Task: estimate the DFT (PBEsol) result for Ti6Ni7Ga16 in Fm-3m.
Answer: N(E) within ~0.4 eV of E_F 0.435 states/eV per atom

Q: What does rVV10 give for Cu at the Ge position (site 1 of 2) in SnGe2Sb2Te6 in Cm, no. 8 (1 in 6)?
A: The N(E) within ~0.4 eV of E_F is 0.211 states/eV per atom.

Task: estimate the DFT (r2SCAN) result for Ti at the Nb position in ordered ZrTa0.5Nb0.5N2 in Pmm2, no. 25 (1 in 4).
Answer: N(E) within ~0.4 eV of E_F 0.348 states/eV per atom

Task: estimate the rev-vdW-DF2 result for Sn at the Pt position in HfPtSe4 in P-3m1, no. 164 (1 in 4) (remark: doubtful: the average over energy may be far from the value at the Fermi level itself, and can even change the other way).
Answer: N(E) within ~0.4 eV of E_F 0.107 states/eV per atom

Q: What does DFT (PBEsol) give for W at the Na position in NaAg2 in Fd-3m, no. 227 (1 in 8)?
A: The N(E) within ~0.4 eV of E_F is 0.492 states/eV per atom.

Q: What does DFT (PBEsol) give for Co5Pd in Cm, no. 8?
A: The N(E) within ~0.4 eV of E_F is 0.926 states/eV per atom, the spin polarization near the Fermi level is -62.32 % and the largest atomic spin magnetic moment is 1.788 μ_B.

Task: estimate the r2SCAN+D3(BJ) result for a neutral Ag antisite on the Cd site in Ag3Cd in P63/mmc, no. 194 (24-atom cell) (remark: doubtful).
Answer: N(E) within ~0.4 eV of E_F 0.316 states/eV per atom

Task: estimate the DFT (r2SCAN) result for GaAlInH9 in P3m1.
Answer: N(E) within ~0.4 eV of E_F 0.069 states/eV per atom

Q: What does DFT (PBE) give for W2MoSi6 in Fmmm?
A: The N(E) within ~0.4 eV of E_F is 0.137 states/eV per atom.

Task: estimate the DFT (PBE) result for LiNiO2 in I41/amd, no. 141.
Answer: N(E) within ~0.4 eV of E_F 0.376 states/eV per atom

Task: estimate the DFT (LDA) result for Mn at the Cr position (site 1 of 2) in CrMoN2 in P3m1, no. 156 (25% Mn).
Answer: N(E) within ~0.4 eV of E_F 0.573 states/eV per atom, spin polarization near the Fermi level 7.97 %, M_tot per cell 1.648 μ_B and largest atomic spin magnetic moment 1.499 μ_B

Task: estimate the DFT (r2SCAN) result for As at the P position (3-fold site) in Al5BN4P2 in P3m1, no. 156 (1 in 8).
Answer: N(E) within ~0.4 eV of E_F 0.094 states/eV per atom

Task: estimate the SCAN result for Sn at the As position in Y2AsBr3 in P4/mmm, no. 123 (1 in 4).
Answer: N(E) within ~0.4 eV of E_F 0.153 states/eV per atom

Task: estimate the WC result for a neutral H interstitial in SrZn2Sb2 in P-3m1 (30-atom cell).
Answer: N(E) within ~0.4 eV of E_F 0.103 states/eV per atom

Q: What does RPBE give for a neutral S vacancy in 1T-LiTiS2 in P-3m1 (36-atom cell)?
A: The N(E) within ~0.4 eV of E_F is 0.459 states/eV per atom.

Q: What does DFT (PBEsol) give for Ca at the Sr position in Sr2TiReO6 in Fm-3m, no. 225 (1 in 8)?
A: The N(E) within ~0.4 eV of E_F is 0.361 states/eV per atom, the spin polarization near the Fermi level is 14.89 %, the M_tot per cell is 5.218 μ_B and the largest atomic spin magnetic moment is 0.937 μ_B.

Q: What does r2SCAN+rVV10 give for As at the S position in Cd3S2Se in I4/mmm, no. 139 (25% As)?
A: The N(E) within ~0.4 eV of E_F is 0.292 states/eV per atom.

Q: What does DFT (r2SCAN) give for a neutral Al monovacancy (site 2 of 2) in C14 ZrAl2 (36-atom cell)?
A: The N(E) within ~0.4 eV of E_F is 0.475 states/eV per atom.

Q: What does DFT (PBE) give for Ga at the Al position in BaAlGe in P-6m2, no. 187 (under +2.25% of biaxial strain in the (0001) plane (on the ordered crystal's own axes), 1 in 8)?
A: The N(E) within ~0.4 eV of E_F is 0.554 states/eV per atom.

Q: What does rev-vdW-DF2 give for a neutral Zr monovacancy in HfZr2N3 in I4/mmm, no. 139 (30-atom cell)?
A: The N(E) within ~0.4 eV of E_F is 0.248 states/eV per atom.

Task: estimate the DFT (PBE) result for RuWO5 in Pmma.
Answer: N(E) within ~0.4 eV of E_F 0.207 states/eV per atom

Task: estimate the DFT (PBE) result for P at the C position in Zr4Al2CS in P-3m1, no. 164 (1 in 4).
Answer: N(E) within ~0.4 eV of E_F 0.458 states/eV per atom

Q: What does DFT (r2SCAN) give for trigonal PtBi2 in P31m, no. 157?
A: The N(E) within ~0.4 eV of E_F is 0.389 states/eV per atom.

Task: estimate the DFT (LDA) result for Hf at the Ti position in TiMn2 in P63/mmc, no. 194 (25% Hf).
Answer: N(E) within ~0.4 eV of E_F 1.290 states/eV per atom

Q: What does DFT (PBE) give for a neutral Si-on-Ta antisite in TaSiC2 in R3m (28-atom cell) (remark: doubtful: the average over energy may be far from the value at the Fermi level itself, and can even change the other way)?
A: The N(E) within ~0.4 eV of E_F is 0.329 states/eV per atom.

Q: What does DFT (r2SCAN) give for a neutral Ti monovacancy in TiW in P21/m, no. 11 (32-atom cell)?
A: The N(E) within ~0.4 eV of E_F is 1.145 states/eV per atom.

Q: What does PBE+D3(BJ) give for a neutral Pt monovacancy (site 1 of 3) in ordered PtS0.5Se1.5 in P-3m1, no. 164 (36-atom cell)?
A: The N(E) within ~0.4 eV of E_F is 0.305 states/eV per atom.

Task: estimate the DFT (PBEsol) result for Ga substituting for Al in ZnAl2 in Immm (1 in 18).
Answer: N(E) within ~0.4 eV of E_F 0.346 states/eV per atom

Q: What does DFT (PBE) give for delta-TiH2?
A: The N(E) within ~0.4 eV of E_F is 0.456 states/eV per atom.

Task: estimate the DFT (PBE) result for a neutral Ta vacancy in TiSiTaC3 in Imm2 (30-atom cell).
Answer: N(E) within ~0.4 eV of E_F 0.159 states/eV per atom

Task: estimate the DFT (r2SCAN) result for a neutral H interstitial defect in RuIn2 in Fddd, no. 70 (24-atom cell).
Answer: N(E) within ~0.4 eV of E_F 0.291 states/eV per atom

Q: What does DFT (PBEsol) give for Al at the Si position (next to 2 Pd, 4 Pt and 2 Si) in Pt3PdGeSi3 in Pm, no. 6 (16.7% Al)?
A: The N(E) within ~0.4 eV of E_F is 0.250 states/eV per atom.